{"compound": "InGaSb2", "space_group": "P3m1", "method": "DFT-PBE", "volume [Å³/atom]": 33}
{"compound": "Sn3S5Se", "space_group": "P3m1", "system": "biaxial ε_∥ = -0.75%, (0001) plane", "method": "PBE+D3(BJ)", "lattice constant a [Å]": 3.669, "lattice constant c [Å]": 17.62, "density [g/cm³]": 4.813, "mean distance to the nearest neighbour [Å]": 2.594, "shortest distance from Sn to its first shell of neighbours [Å]": 2.582, "longest distance from Sn to its first shell of neighbours [Å]": 2.680}
{"compound": "Sn2GeSi3N8", "space_group": "Pm", "system": "uniaxial strain ε = -1.2% along [001]", "method": "HSE06@PBE", "theoretical band gap [eV]": 3.2}
{"compound": "ordered Cd0.5Hg0.5S", "space_group": "P3m1", "method": "PET-OMat-S (machine-learned potential)", "elastic constant C44 [GPa]": 14.32, "Poisson's ratio (Hill average)": 0.356, "longitudinal speed of sound in a polycrystal [km/s]": 3.526, "transverse speed of sound in a polycrystal [km/s]": 1.669, "elastic Debye temperature [K]": 187.3}
{"compound": "anatase titanium dioxide", "system": "uniaxial strain ε = -2% along [110]", "method": "Buckingham (force field)", "lowest optical phonon at the zone centre (negative if imaginary) [cm⁻¹]": 210.2}
{"compound": "Si2GeO6", "space_group": "C222", "system": "biaxial ε_∥ = -1.5%, (100) plane", "method": "DFT-PBEsol", "remark": "doubtful", "shortest distance from Ge to its first shell of neighbours [Å]": 1.744, "longest distance from Ge to its first shell of neighbours [Å]": 1.744}
{"compound": "BeZnS2", "space_group": "R-3m", "method": "SevenNet-0 (machine-learned potential)", "bulk modulus [GPa]": 82}
{"compound": "phenacite-type germanium nitride", "system": "uniaxial strain ε = +1.6% along [0001]", "method": "DFT-PBE", "volume [Å³/atom]": 13}